Calculated properties

Task: estimate the DFT (r2SCAN) result for RbSb in P212121.
Answer: lattice thermal conductivity in its best direction at 300 K by the Boltzmann equation in r2SCAN 0.45 W/(m K)